First-principles data

Within r2SCAN-D4//ωB97X-D3(BJ), gaseous BMe2(SiMe3) (name: dimethyl(trimethylsilyl)borane) (remark: not checked against measurements; more diffuse functions might bind the anion more; the ion is at best metastable) is found to have an EA_adiab of 0.10 eV and a negative-ion vertical detachment energy of 0.41 eV.

Within HSE, Bi at the Zr position in monoclinic ZrO$_{2}$ (total spin moment of 1 μB in the 0 charge state and 0 μB in the -1 charge state) (remark: one charge is never the lowest (negative U); such barriers missed their lab check, and real ones can be far lower) is found to have a classical electron trapping barrier from configuration-coordinate potential energy curves, defect charge 0 before capture of 1.59 eV and an activation barrier for capture of an electron at charge 0, Marcus model of 1.81 eV.

An O atom (bonded to 1 In and 3 Ga; 3.52 Å from the defect) at interstitial H (charge -1; as a hydroxyl; nearest metals Ga at 2.4 Å, In at 2.7 Å, In at 2.8 Å, Ga at 3.0 Å and Ga at 3.1 Å) in amorphous ternary oxide containing indium and gallium in a mole ratio of 1 to 1 was studied in r²SCAN (remark: not checked against measurements; a learned potential made the glass; it may ionize in a larger cell; metals trap two of the electrons, and in HSE06 such forms are almost never as stable as charge +1; without the cell's charged background, about 0.2 eV higher per unit of positive charge; with the core hole its sign may differ), where its O 1s binding energy shift without final-state effects, relative to the O average in the defect-free film equals 0.38 eV and its O 1s BE shift (initial state only, same atom, defective minus pristine) equals -0.02 eV.

The band of the O-H stretch of weakly hydrogen-bonded OH bonded to Si (the higher in wavenumber of 2 such; 2 modes per cell) at the reacting site before the step O-H* + Hf(NEt2)4 → O-Hf(NEt2)3* + HNEt2 on Q³ α-cristobalite SiO$_{2}$(101) surface (4.9 SiOH nm⁻²) (cell area 1.6 nm²) was studied in r2SCAN+rVV10 (remark: not checked against measurements), where its infrared band strength per cell for out-of-plane polarisation equals 8.9 km/mol.

[La(C$_{5}$H$_{7}$O$_{2}$)(OH)(H$_{2}$O)$_{5}$]+ in water (dodecahedral, singlet, ligand bound by 2 carbonyl O; ligand, in any protonation state: acetylacetonate) was studied in ωB97M-V/SMD//B3LYP-D4 with 12 explicit outer waters, where its total IAO charge of the explicit outer hydration shell equals 0.01 e.

B on C's site next to a vacancy of C in 4H-SiC in P63mc (on the quasi-cubic site of C and the quasi-cubic site of C, net spin 1 μB at charge 0 and 0 μB at charge -1) was studied in HISS (remark: such values missed their lab check), where its lattice relaxation energy in charge state 0, starting from the relaxed structure of charge state -1 equals 0.78 eV, its Huang–Rhys S of the final charge state 0 after a vertical transition at the geometry of charge state -1 equals 19, its effective mode energy in charge state 0, one-dimensional 0/-1 configuration coordinate equals 39 meV, its lattice relaxation energy in charge state -1, starting from the relaxed structure of charge state 0 equals 0.77 eV, its Huang–Rhys S of the final charge state -1 after a vertical transition at the geometry of charge state 0 equals 17 and its effective mode energy in charge state -1, one-dimensional 0/-1 configuration coordinate equals 42 meV.

migration of Co atoms through the bulk copper lattice was studied in GGA-PBEsol (remark: the same calculation in r2SCAN missed its lab check), where its relative energy of substitutional Co, referenced to the most stable Co state there equals 0.00 eV and its E(Co_Cu + V_Cu pair) − E(most stable Co state there) equals 1.25 eV.

A vacancy–Ti defect pair (V$_\text{O}$–Ti$_\text{Mg}$) in MgO (charge +1, spin 1/2, about C2v symmetry, nucleus: Mg with 5 O at 2.06 to 2.10 Å, 4.23 Å from the atom with the most spin) was studied in PBEsol on HSE06 geometries, where its C$_{Q}$(²⁵Mg) equals 3.39 MHz and its net spin within the atom's Voronoi cell equals -0.013 electrons.

interstitial Ge near the interface of HfO2/SiO2 on Si0.75Ge0.25(001) strained to Si (0.9 Å into the Si0.75Ge0.25 from interface 4, the lower (001) face of Si0.75Ge0.25 against SiO2, bonded to 3 O at charge +2, bonded to 2 Si at charge -1) was studied in TASK (remark: one site in one model; one charge is only metastable; the same calculation in HSE06 missed its lab check), where its thermodynamic charge transition level ε(+1/0) referenced to the Si$_{0.75}$Ge$_{0.25}$ valence band maximum equals -0.34 eV and its thermodynamic charge transition level ε(0/-1) referenced to the Si$_{0.75}$Ge$_{0.25}$ valence band maximum equals 1.43 eV.

Within PBEsol ΔSCF on r2SCAN+rVV10 geometries, a surface Si atom (bonded to 2 Si, and to O of the adsorbate; 0.3 Å above the adsorbate-free surface's top heavy atom) beside reacted MoO2Cl2 (split into ClMoO2 (on Si) and Cl (on Si)) on bare Si(111), with adatoms and rest atoms (2×2) (0.65 nm⁻² coverage) (remark: its lab check passed, but had no case like this; the real surface's full reconstruction is left out; other products may be lower; less sure, as electrons probably drifted into a level that the hole pulls down) is found to have a Si 2p3/2 core ionization energy (relative to the vacuum level of the surface with no adsorbate, calibrated using one experimental peak) of 104.93 eV and a Si 2p3/2 binding energy shift relative to the substrate peak of 0.70 eV.

the molybdenum growth reaction MoCl$_{5}$(gas) + 5/4 SiH$_{4}$(gas) → Mo(solid) + 5/4 SiCl$_{4}$(gas) + 5/2 H$_{2}$(gas) was studied in ωB97M(2) with measured sublimation enthalpies (remark: the same calculation in ωB97M-V missed its lab check), where its reaction enthalpy at 298 K equals -4.58 eV.

interstitial H near the interface of amorphous La2O3 on amorphous SiO2 (5.5 Å into the amorphous La2O3 from interface 1, bonded to 1 La + 1 O at charge +2, bonded to 4 La at charge -1) was studied in HSE (remark: one site in one model; the H stays a proton, with its electrons on the stack's own atoms), where its total spin magnetization in charge state 0 equals 1 Bohr magnetons, its shortest interatomic distance from the H atom to a bonded neighbour, O, charge state 0 equals 0.987 angstrom, its Q(H) from IAO analysis, charge state 0 equals 0.28 e and its maximum on-site spin moment from Hirshfeld partitioning, on La, charge state 0 equals 0.27 Bohr magnetons.

Within GGA-PBEsol, an isolated Zn adatom at the A step of stepped Ag(111) (square microfacet) (remark: the same calculation in r2SCAN+rVV10 missed its lab check on metal adatoms) is found to have an E$_{ad}$ at the lower side of the step edge (isolated-atom reference, negative = stable) of -1.649 eV.

Within rev-vdW-DF2, the reaction SiN(C(CH3)(NCH3))(CH3)* → Me-amd* + Si* on Co(0001) (Me-amd: N,N'-dimethylacetamidinate) (remark: not checked against measurements) is found to have an energy of reaction with all species adsorbed separately of -0.03 eV.

Within B3LYP-D4/C-PCM, the second transition state in the aqueous cleavage of the Ga-N bond of Ga(OH)2(H2O)-NHGa(OH)2(H2O) (a cluster model of GaN) by HF2⁻ (3 further explicit waters, etchant at 1 mol/L, a path on which the metal first binds the new group; at this point: Ga-F forms and 2 H transfers) is found to have a magnitude of the imaginary wavenumber of 55 cm^-1 and a length of the partially formed Ga-F bond of 2.976 angstrom.

the vapor-phase abstraction reaction of Ta(CH$_{3}$)$_{3}$Cl$_{2}$ with chlorine atoms producing Ta(CH$_{2}$)(CH$_{3}$)$_{2}$Cl$_{2}$ and HCl was studied in transition-state theory with Eckart tunneling on ωB97M-V//ωB97X-D3(BJ) (remark: not checked against measurements; overstated, as the saddle lies below the reactants), where its decadic logarithm of the reaction rate constant in cm³ per molecule per second at 100 °C in the high-pressure limit equals -10.1, its decadic logarithm of the reaction rate constant in cm³ per molecule per second at 200 °C in the high-pressure limit equals -10.4, its decadic logarithm of the reaction rate constant in cm³ per molecule per second at 300 °C in the high-pressure limit equals -10.5 and its decadic logarithm of the reaction rate constant in cm³ per molecule per second at 400 °C in the high-pressure limit equals -10.6.